1. bare α-Al2O3(0001), ordered monolayer of the carboxylic acid C7HF5O2 (R-COOH → RCOO* + H*, R = pentafluorophenyl, H* on a surface anion), 2.56 molecules per nm², 1 per cell: rev-vdW-DF2 (remark: not checked against measurements) monolayer formation energy per molecule from the uncoated substrate and the vapor (negative values favorable) -2.65 eV, energy change per unit area on reaction of the gas with the uncoated surface (negative if energy is released) -6.8 eV/nm²
2. bare Ag(111) substrate, ordered monolayer of the amine C18H39N (R-NH2 → RNH2*, R = octadecyl), Γ = 4.63 molecules nm⁻², 1/cell: BEEF-vdW on rev-vdW-DF2 geometries (remark: not checked against measurements) monolayer formation energy per molecule from the uncoated substrate and the vapor (negative values favorable) -1.29 eV, substrate work function before coating 4.64 eV
3. bare rutile GeO2(110), ordered monolayer of the amine C4H11N (R-NH2 → RNH2*, R = butyl), 2.8 molecules per nm², 1 per cell: r2SCAN+rVV10 on rev-vdW-DF2 geometries (remark: not checked against measurements; sensitive to the slab's thickness) monolayer formation energy per molecule from the uncoated substrate and the vapor (negative values favorable) -2.33 eV
4. bare hex-La2O3(0001), ordered monolayer of the phosphonic acid C18H39O3P (R-PO(OH)2 → RPO3H* + H*, R = octadecyl, H* on a surface anion), Γ = 2.99 molecules nm⁻², 2/cell: BEEF-vdW on rev-vdW-DF2 geometries (remark: not checked against measurements; protons moved, so the layer isn't quite the equation's product; includes a rearrangement of the surface) monolayer formation energy per molecule from the uncoated substrate and the vapor (negative values favorable) -4.23 eV
5. H-terminated Ge(111) (one H per surface Ge atom), ordered monolayer of the alkyne C6H10 (Ge-H* + R-C≡CH → Ge-CH=CHR*, R = butyl), Γ = 4.81 molecules nm⁻², 2/cell: optB88-vdW on rev-vdW-DF2 geometries (remark: not checked against measurements) monolayer formation energy per molecule from the uncoated substrate and the vapor (negative values favorable) -2.37 eV
6. uncoated rutile-phase TiO2(110), ordered monolayer of the sulfonic acid C6H6O3S (R-SO3H → RSO3* + H*, R = phenyl, H* on a surface anion), Γ = 5.23 molecules nm⁻², 2/cell: rev-vdW-DF2 (remark: not checked against measurements; sensitive to the slab's thickness; not every molecule is bonded to the surface; protons moved, so the layer isn't quite the equation's product) monolayer formation energy per molecule from the uncoated substrate and the vapor (negative values favorable) -1.68 eV, energy change per unit area on reaction of the gas with the uncoated surface (negative if energy is released) -8.8 eV/nm²
7. pristine (10-10) face of GaN, ordered monolayer of the carboxylic acid C3H6O2 (R-COOH → RCOO* + H*, R = ethyl, H* on a surface anion), Γ = 3.04 molecules nm⁻², 1/cell: optB88-vdW on rev-vdW-DF2 geometries (remark: not checked against measurements) monolayer formation energy per molecule from the uncoated substrate and the vapor (negative values favorable) -3.72 eV
8. bare Re(0001) substrate, ordered monolayer of the thiol C4H10S (R-SH → RS* + ½ H2, R = butyl), Γ = 3.81 molecules nm⁻², 1/cell: BEEF-vdW on rev-vdW-DF2 geometries (remark: not checked against measurements) monolayer formation energy per molecule from the uncoated substrate and the vapor (negative values favorable) -1.89 eV, substrate work function before coating 5.23 eV
9. bare Au(111), ordered monolayer of the amine C4H11N (R-NH2 → RNH2*, R = butyl), 3.92 molecules per nm², 2 per cell: r2SCAN+rVV10 on rev-vdW-DF2 geometries (remark: not checked against measurements; without the herringbone reconstruction; not every molecule is bonded to the surface) monolayer formation energy per molecule from the uncoated substrate and the vapor (negative values favorable) -1.00 eV
10. pristine (100) face of TiC, ordered monolayer of the carboxylic acid C7H6O2 (R-COOH → RCOO* + ½ H2, R = phenyl), Γ = 4.29 molecules nm⁻², 2/cell: rev-vdW-DF2 (remark: not checked against measurements) monolayer formation energy per molecule from the uncoated substrate and the vapor (negative values favorable) -1.36 eV, energy change per unit area on reaction of the gas with the uncoated surface (negative if energy is released) -5.8 eV/nm², substrate work function before coating 4.68 eV
11. bare CoSi2(111), ending in a Si-Co-Si trilayer, ordered monolayer of the thiol C6H6S (R-SH → RS* + ½ H2, R = phenyl), Γ = 4.1 molecules nm⁻², 2/cell: r2SCAN+rVV10 on rev-vdW-DF2 geometries (remark: not checked against measurements) monolayer formation energy per molecule from the uncoated substrate and the vapor (negative values favorable) -1.64 eV, substrate work function before coating 5.34 eV
12. adsorbate-free monoclinic WO3(001) surface, ordered monolayer of the phosphonic acid C6H2F5O3P (R-PO(OH)2 → RPO3H* + H*, R = pentafluorophenyl, H* on a surface anion), Γ = 3.69 molecules nm⁻², 2/cell: rev-vdW-DF2 (remark: not checked against measurements; protons moved, so the layer isn't quite the equation's product) monolayer formation energy per molecule from the uncoated substrate and the vapor (negative values favorable) -2.18 eV, energy change per unit area on reaction of the gas with the uncoated surface (negative if energy is released) -8.0 eV/nm²
13. bare Ta(110) substrate, ordered monolayer of the carboxylic acid C3H6O2 (R-COOH → RCOO* + ½ H2, R = ethyl), Γ = 4.35 molecules nm⁻², 1/cell: BEEF-vdW on rev-vdW-DF2 geometries (remark: not checked against measurements; a carboxylate has bent over, and binds through its carbon too) monolayer formation energy per molecule from the uncoated substrate and the vapor (negative values favorable) -2.84 eV
14. bare Ir(111) substrate, ordered monolayer of the carboxylic acid C12H24O2 (R-COOH → RCOO* + ½ H2, R = undecyl), Γ = 3.93 molecules nm⁻², 1/cell: BEEF-vdW on rev-vdW-DF2 geometries (remark: not checked against measurements; a thicker slab probably binds a little more strongly) monolayer formation energy per molecule from the uncoated substrate and the vapor (negative values favorable) -1.08 eV
15. bare Cu(100), ordered monolayer of the sulfonic acid C4H10O3S (R-SO3H → RSO3* + ½ H2, R = butyl), 5.26 molecules per nm², 2 per cell: r2SCAN+rVV10 on rev-vdW-DF2 geometries (remark: not checked against measurements) monolayer formation energy per molecule from the uncoated substrate and the vapor (negative values favorable) -1.85 eV, substrate work function before coating 4.66 eV
16. bare tetragonal SrTiO3(001), SrO-ended, ordered monolayer of the thiol C8H18S (R-SH → RS* + H*, R = octyl, H* on a surface anion), Γ = 3.3 molecules nm⁻², 1/cell: r2SCAN+rVV10 on rev-vdW-DF2 geometries (remark: not checked against measurements) monolayer formation energy per molecule from the uncoated substrate and the vapor (negative values favorable) -2.03 eV